{"formula": "the reaction SiCl3* → SiCl2* + Cl* on Mo(111)", "xc": "harmonic transition-state theory on optB88-vdW//rev-vdW-DF2", "remark": "the same calculation in rev-vdW-DF2 missed its lab check on barriers; further bonds break past the saddle", "log10 of the rate constant of the forward reaction in s⁻¹ at 200 °C": 10.8, "log10 of the rate constant of the forward reaction in s⁻¹ at 300 °C": 11.2, "log10 of the rate constant of the forward reaction in s⁻¹ at 400 °C": 11.5, "log10 of the reverse rate constant in s⁻¹ at 300 °C, per site at unit coverages": 4.1}
{"formula": "elementary step CH2C(C)CH2* + O* → CH2C(C)CH* + OH* on Ru(10-11)", "xc": "harmonic transition-state theory on r2SCAN+rVV10//rev-vdW-DF2", "remark": "the same calculation in rev-vdW-DF2 missed its lab check on barriers", "log10(kf/s⁻¹) at 200 °C, per site at unit coverages": -2.7, "log10(kf/s⁻¹) at 300 °C, per site at unit coverages": 0.1, "log10(kf/s⁻¹) at 400 °C, per site at unit coverages": 2.1, "log10 of the reverse rate constant in s⁻¹ at 300 °C, per site at unit coverages": 3.1}